- gaseous AsS⁻, triplet, anion of: arsenic monosulfide: ωB97X-D3(BJ) As-S distance 2.101 Å
- amorphous In-Ga-Zn oxide (In:Ga:Zn = 3:1:2), O atom (bonded to 4 In at 2.07 to 2.54 Å), defect-free, quenched sample 2: LAK on r²SCAN geometries (remark: such values missed their lab check; a learned potential made the glass) quadrupole coupling C_Q of ¹⁷O 2.94 MHz
- SiO₂/Si(001) (model 2), Si atom (bonded to 1 O at 1.68 Å and 3 Si at 2.34 to 2.40 Å; 2.0 Å from the defect's centre; 2.7 Å into the Si from the interface) at a regular Si-Si bond with added Cl (charge +1; 1.5 Å into the Si from the interface) in a stack: HSE06 (remark: one small model of the interface; the named bond stays whole, and another breaks) intrinsic-atomic-orbital (IAO) charge of Si (ground state) 0.55 e
- bare Mo(110) surface, reaction Mo(CO)6 → Mo(CO)5* + CO* at a full inhibitor layer of trimethoxy(phenyl)silane (bound by SiPh(OMe)3 → SiC9H13O3* + ½ H2; 1.3 per nm²), 1.54 nm² surface unit cell: rev-vdW-DF2//r²SCAN+rVV10 (remark: not checked against measurements; from a constrained structure, not a true saddle) transition-state energy (relative to the separated reactants) -2.98 eV, shift of the transition-state energy by the inhibitor (inhibited less uninhibited surface, each at its best site) 1.64 eV
- Si dangling bond back-bonded to three Si atoms near the interface of a Si(001)/SiO₂/HfO₂ stack, 0.6 Å into the Si from interface 4, the lower (001) face of Si against SiO2, total charge 0, reaction: Si• + HF → Si-F + H: r²SCAN + harmonic transition-state theory (remark: one path at one site in one model; the released atom ends up bonded, not free; only H's modes are counted; no tunnelling; not checked against measurements) kinetic isotope effect on the reverse rate, hydrogen over deuterium (at 125 °C) 1.8, kinetic isotope effect on the reverse rate, hydrogen over deuterium (at 400 °C) 1.6
- reaction LuBr(g) + e⁻ → Lu⁺(g) + Br⁻(g) + e⁻: CCSD(T)//ωB97X-D3(BJ) (remark: not checked against measurements) thermochemical threshold energy at 0 K 6.88 eV
- amorphous indium zinc oxide with an atomic In:Zn ratio of 1:5, metal atom (of those within 4 Å) whose 1s level changes most at interstitial H (charge +1): r2SCAN (remark: such values missed their lab check; a learned potential made the glass; most sites include a lasting rearrangement of the glass) size of the quadrupole coupling C_Q of ⁶⁷Zn (mean over 7 sites where that is Zn) 20.7 MHz, size of the quadrupole coupling C_Q of ⁶⁷Zn (lowest of 7 sites where that is Zn) 11.3 MHz, size of the quadrupole coupling C_Q of ⁶⁷Zn (highest of 7 sites where that is Zn) 50.1 MHz, scatter (1σ) of the size of the quadrupole coupling C_Q of ⁶⁷Zn (over 7 sites where that is Zn) 13.2 MHz
- AlN(101̄0) with NH₂ and H coadsorbed one per site on all first-layer Al and N atoms respectively, band of the N-H stretch of hydrogen-bonded NH2 bonded to Al (one mode per cell) at the reacting site after the step N-H* + SiMe3(NMe2) → N-SiMe3* + HNMe2, 0.9 nm² supercell: r²SCAN+rVV10 (remark: not checked against measurements; the product may have lower forms) infrared intensity (per cell, field normal to the surface) 1.0 km/mol
- c-indium(III) oxide, In-site Si (SiIn), charge +1, S6 symmetry, local vibrational mode: the 2nd highest of 3 found about its light atoms, in a phonon gap: RPBE at r²SCAN's lattice (remark: its lab check passed, but had no case like this; further local modes may be missing; may lie within the host's longitudinal optical band) harmonic wavenumber 271 cm-1
- HfZrO4 (space group Pc), Al on Hf's site next to a vacancy of O, polar orthorhombic phase, Hf and Zr in alternate (001) planes, charge +2, spin 1/2, on the O site with 2 Hf and 2 Zr at a mean 2.19 Å, about C1 symmetry, nucleus: Al with 6 O at 1.91 to 1.96 Å, part of the defect, 1.94 Å from the atom with the most spin: DD-PBE0 on HSE06 geometries quadrupole coupling eQVzz/h of ²⁷Al 2.96 MHz, net spin on the atom (in its Voronoi cell) -0.009 electrons
- gas-phase protonolysis TS for MoO₂I₂ + N₂H₄ → MoO₂(NH₂NH)I + HI, 2-step reaction in the singlet state, step 1: ωB97X-D3(BJ) Mo-I distance (bond that the reaction breaks) 4.12 Å, Mo-I Mayer bond order (bond that the reaction breaks) 0.06, H-N distance (bond that the reaction breaks) 1.07 Å, H-N Mayer bond order (bond that the reaction breaks) 0.78, Mo-N distance (bond that the reaction forms) 2.11 Å, Mo-N Mayer bond order (bond that the reaction forms) 1.09
- SiH2(NHtBu)2 adsorbed on bare monoclinic HfO2(-111), coverage 0.76 × 10¹⁴ cm⁻², molecular state: r²SCAN+rVV10 (remark: at best metastable, as a reacted form is lower in r2SCAN+rVV10) largest change in C-N bond length on adsorption 0.040 Å
- 2H-MoS₂ (space group P63/mmc) doped with 2.3×10²¹ cm⁻³ arsenic occupying 6.25% of the sulfur sites, layered bulk, periodic dopants (q = 0), undoped r2SCAN+rVV10 cell, w/o SOC: HSE06 on r²SCAN+rVV10 geometries (remark: not checked against measurements) Fermi level below the valence band edge (undoped host with as many holes in jellium) 0.745 eV
- the gas-phase reaction Cu(hfac)2(NCMe) → Cu(hfac)2 + MeCN, NCMe: acetonitrile, hfac: hexafluoroacetylacetonato: a collision-limit estimate on ωB97M-V//PBE0-D3(BJ) (remark: not checked against measurements) log10 of an upper bound on the high-pressure rate constant in s⁻¹ (200 °C) 12.1, log10 of an upper bound on the high-pressure rate constant in s⁻¹ (300 °C) 13.1
- the reaction Ti(NH)Br3* → TiBr3* + NH* on N/Ti-terminated TiN(100): RPBE//rev-vdW-DF2 (remark: this method puts whole depositions too far uphill) reaction energy (each species adsorbed separately) 1.67 eV
- 4H-silicon carbide, Cl-H pair (Cl_{C}–Hᵢ), 4H polytype, charge -1, spin 1/2, on the hexagonal site of C, about C1 symmetry, nucleus: Si with 4 C at 1.89 to 1.91 Å and 1 Si at 2.64 Å, 2.64 Å from the atom with the most spin: DD-PBE0 on HSE06 geometries net spin on the atom (in its Voronoi cell) 0.060 electrons
- In3AlAs4 (space group P-43m), B on As's site, an ordered alloy: HSE06 (remark: a further charge may be stable) highest stable charge 0.00 e, lowest stable charge -2 e
- Pca2₁ ZrO₂ with 6.25% Y on cation sites and compensating vacancies on 1.56% of O sites, dopants filling adjacent cation planes perpendicular to the b axis in turn, Zr₃₀Y₂O₆₃ periodic cell, no epitaxial constraint, relaxed lattice: PBEsol (remark: not checked against measurements) Hill bulk modulus 200 GPa, Hill shear modulus 95 GPa
- gaseous Ru(allyl)Cl(CO)2, name: (allyl)dicarbonylchlororuthenium: ωB97M-V//ωB97X-D3(BJ) Ru 4d share of the orbital emptied by vertical ionization 55 %, Cl 3p share of the orbital emptied by vertical ionization 25 %, C 2p share of the orbital emptied by vertical ionization 11 %, O 2p share of the orbital emptied by vertical ionization 6 %, root-mean-square radius of the orbital emptied by vertical ionization 1.8 Å
- ligand-exchange pathway from RhCl(PF₃)₂ + BH₃ to RhH(PF₃)₂ + BH₂Cl in the gas phase: collision-limit rate theory on PW6B95-D3(BJ)//ωB97X-D3(BJ) (remark: not checked against measurements; no saddle was found, and the real rate may be far lower; the pair may be trapped as a complex) log10 of an upper bound on the rate constant in cm³ molecule⁻¹ s⁻¹ (100 °C, high-pressure limit) -9.2, log10 of an upper bound on the rate constant in cm³ molecule⁻¹ s⁻¹ (200 °C, high-pressure limit) -9.2, log10 of an upper bound on the rate constant in cm³ molecule⁻¹ s⁻¹ (300 °C, high-pressure limit) -9.1, log10 of an upper bound on the rate constant in cm³ molecule⁻¹ s⁻¹ (400 °C, high-pressure limit) -9.1
- α-quartz silica, Ga-N pair (GaSi–NO), charge -1, spin 1/2, about C1 symmetry, nucleus: O with 2 Si at 1.60 to 1.62 Å, 2.68 Å from the atom with the most spin: HSE06 principal ¹⁷O hyperfine value (smallest in size) -2.81 MHz, principal ¹⁷O hyperfine value (middle in size) -3.30 MHz, principal ¹⁷O hyperfine value (largest in size) -7.05 MHz, core-polarization part of the isotropic ¹⁷O hyperfine coupling 0.70 MHz
- Ge on S's site in free-standing monolayer GeS (puckered): rev-vdW-DF2 (remark: an unsure charge correction; such values missed their lab check) transition level above valence band (+2/+1) -0.59 eV, transition level below conduction band (+2/+1) 2.24 eV, transition level relative to the vacuum level (+2/+1) -5.74 eV, transition level above valence band (-1/-2) 2.04 eV, transition level below conduction band (-1/-2) -0.38 eV, transition level relative to the vacuum level (-1/-2) -3.12 eV
- gaseous Ir(allyl)2, name: bis(allyl)iridium: ωB97M-V//ωB97X-D3(BJ) (remark: spin-contaminated) Ir 5d share of the orbital emptied by vertical ionization 54 %, C 2p share of the orbital emptied by vertical ionization 39 %, root-mean-square radius of the orbital emptied by vertical ionization 1.7 Å
- near-interface oxygen vacancy in a-ZrO₂/a-Al₂O₃, 0.1 Å into the amorphous Al2O3 from interface 1, total charge +2, reaction: H in the O vacancy + H on a nearby anion → the vacancy + H2: HSE06 + transition-state theory with a kT/h prefactor (remark: one path at one site in one model; not checked against measurements) log10 of the zero-point-corrected forward rate per second (at 125 °C) -1.7, log10 of the zero-point-corrected forward rate per second (at 400 °C) 4.5, log10 of the zero-point-corrected reverse rate per second (at 125 °C) 8.8, log10 of the zero-point-corrected reverse rate per second (at 400 °C) 10.7
- Ti_2 on fully CH₃-terminated Si(111) (one CH₃ on each top Si atom), prior to any reaction with the substrate: rev-vdW-DF2 (remark: the same calculation in r2SCAN+rVV10 missed its lab check; may include a change of the surface itself; an atom lies within the surface; rests on an intact structure that is metastable against reacting with the surface; the flat form isn't level) energy of the heaped or upright form less the flat-lying form 0.85 eV
- CuAl₂ (copper dialuminide) (space group No. 140), free-standing [110] nanowire (d = 0.49 nm), 11 atoms per unit cell, composition Al₇Cu₄, T = 300 K, transport along the wire axis: r2SCAN (remark: not checked against measurements; partly reconstructed from the ideal cut; very sensitive to the Fermi level) ballistic conductance (Fermi level shifted by -0.2 eV) 2.15 G₀, ballistic conductance (Fermi level shifted by -0.1 eV) 1.95 G₀, ballistic conductance (Fermi level shifted by +0.1 eV) 1.23 G₀, ballistic conductance (Fermi level shifted by +0.2 eV) 1.78 G₀
- am-Ga₂O₃, O atom (bonded to 3 Ga at 1.88 to 1.93 Å), pristine structure from quench run 3: r2SCAN (remark: such values missed their lab check; a learned potential made the glass) quadrupole coupling C_Q of ¹⁷O 5.32 MHz, field-gradient asymmetry η 0.26
- dissociation of protonated C₉H₇NO in water (C₉H₈NO⁺ ⇌ C₉H₇NO + H⁺), ligand, in any protonation state: 8-hydroxyquinolinate: PBE0-D3(BJ)/SMD//B3LYP-D4 with 12 explicit outer waters (remark: the method's mean absolute error on like measurements is 1.6 log units) pKa at 25 °C 4.9
- NH-covered Mo/Si-terminated tetragonal MoSi₂(110), 1.25 nm² surface supercell: optB88-vdW//rev-vdW-DF2 (remark: not checked against measurements; the surface itself rearranges) mean formation energy per adsorbate (11.2 per nm², against NH3(g) and H2(g)) -0.17 eV
- bare C54-TiSi2(001), MoCl5 adsorbed on a full inhibitor layer of acetylacetone (enol) (bound by Hacac → C5H7O2* + H*; 2.6 per nm²), less one molecule per cell,, 1.57 nm² cell, gas at 10 Pa: transition-state theory on rev-vdW-DF2//r²SCAN+rVV10 (remark: not checked against measurements; the slab has a lower form; with estimated vibrations) log10 of the equilibrium fractional coverage by the intact molecule, ignoring reactions (400 °C) 0.0
- Sn-O cleavage by aqueous acetic acid in a Sn(OH)₃-OSn(OH)₃ cluster representing SnO₂, alternative path (not the lowest found) with the incoming ligand adding to the metal first, 3 extra explicit waters, 1 M etchant: LC-ωPBE-D3(BJ)/SMD//B3LYP-D4 (remark: this method missed its lab check; the metal has fewer neighbors than in many solids, so may react far more easily than its film; the metal may hold too few waters; ωB97M-V's barriers on metals are below measured ones; forms with a further bridge, which can be much lower, were left out) Gibbs energy barrier at 25 °C (largest rise from the reactants or any minimum reached first) 50.6 kJ/mol
- gaseous SiBrI⁺, doublet, cation of: bromoiodosilylene: ωB97X-D3(BJ) Si-Br distance 2.121 Å, Si-I distance 2.325 Å, Br-Si-I angle 123 degrees